VRuAu in P4/nmm | r2SCAN | bulk modulus: 196 GPa
C10H10F4N3NbO in Cc | r2SCAN+rVV10 | bulk modulus: 20 GPa
KAlTe2 in I4/mcm | r2SCAN+rVV10 | bulk modulus: 24 GPa
LaNi2Al9 in I41/amd | r2SCAN | bulk modulus: 103 GPa
RbAgCu2Cl4 in I222 | r2SCAN+rVV10 | bulk modulus: 18 GPa
Y4N2Se2S in C2/m | r2SCAN | bulk modulus: 77 GPa
La3Cu in Cmcm | r2SCAN | bulk modulus: 31 GPa
Ba10Ge7O3 in P-6m2 | r2SCAN | bulk modulus: 39 GPa
La3Al4Si2 in C2/m | r2SCAN | bulk modulus: 75 GPa
ZrTiGa in P4/nmm | r2SCAN | bulk modulus: 119 GPa
Ta2Ga3 in C2/m | r2SCAN | bulk modulus: 151 GPa
LaYMgAl in F-43m | r2SCAN | bulk modulus: 49 GPa
CuMg2InSe4 in Cm | r2SCAN+rVV10 | bulk modulus: 55 GPa
Mg2Au2Ga3 in C2/m | r2SCAN | bulk modulus: 83 GPa
Ta2CoAl3 in R-3m | r2SCAN | bulk modulus: 180 GPa
SrNiN in Pnma | r2SCAN | bulk modulus: 75 GPa